Computed values

Crystal  Method  Result
Si migration along O-Si⁴⁺-O at the Si(110)/SiO2 interface under -0.1% strain (model A, around site 20, Si-O-Si angles 139° and 135°)  PET-MAD (a learned potential)  energy of formation relative to the atom in the silicon crystal 4.63 eV; E_m 0.187 eV
P migration along O-Si⁴⁺-O at the Si(110)/SiO2 interface under -4.0% strain (model C, around site 4, Si-O-Si angles 129° and 130°)  PET-MAD (a learned potential)  energy of formation relative to the atom in the silicon crystal 4.61 eV; reaction energy of the hop -0.307 eV
C migration along Si²⁺–O–Si⁴⁺ at a rough Si(001)/SiO2 interface (across 26, Si–O–Si bond angle 159°)  PET-MAD (a learned potential)  energy of formation relative to the atom in the silicon crystal 3.98 eV; reaction energy of the hop 0.137 eV; E_m 0.137 eV
Ge hop via O-Si⁴⁺-O (Si(111)/SiO2 interface, model A, around site 4, ∠Si-O-Si 124°/127°, strain -5.0%)  PET-MAD (a learned potential)  energy of formation relative to the atom in the silicon crystal 5.37 eV; reaction energy of the hop 0.0232 eV